Computed values

Hf2TaNbN4 [P-6m2] (P-6m2 order with 20% unlike pairs) was studied in PBEsol, where its mean density of states in a window of roughly ±0.4 eV centred on E_F equals 0.311 states/eV per atom and its E − E(P3m1 order, 20% unlike pairs) equals 5.026 meV/atom.

Within PBE+U, PbFe2SnO6 (lead iron tin oxide) [R3, no. 146] is found to have a highest spin moment of any atom of 4.119 μB.

Within r2SCAN, TiNb2N3 (titanium niobium nitride) [P4/mmm, no. 123] is found to have an atomic volume of 10.4 A^3/atom.

AuC6 (gold carbide) [P6/mmm, no. 191] (pressure: 12 GPa) was studied in PBEsol, where its unit-cell edge length a equals 4.231 Å, its length of lattice vector c equals 4.591 Å, its density equals 6.278 g/cc, its average distance from each atom to its closest neighbor equals 1.583 Å, its minimum distance from C to its nearest neighbors equals 1.398 Å and its longest C–neighbour distance in the first coordination sphere equals 1.416 Å.

RbO4Cl [F-43m, no. 216] (constrained to the CsO4Cl lattice) was studied in PBE, where its average distance from each atom to its closest neighbor equals 1.792 Å and its ⟨d⟩ from the Rb site to its 12 NNs equals 3.412 Å.

Within PBEsol, AgSi4 [Fmmm] is found to have an atomic volume of 17.3 A^3/atom.

ordered Hf0.5Zr0.5Mo2 [F-43m, no. 216] (pressure: 5 GPa) was studied in MACE-MPA-0 (machine-learned potential) (remark: without LO-TO splitting), where its highest optical phonon frequency at Γ equals 240 cm-1.

MgSiN2 [R3m] (+3% biaxial strain in the (0001) plane) was studied in AM05 (remark: doubtful), where its hole conductivity effective mass (directional harmonic mean) equals 0.811 m0.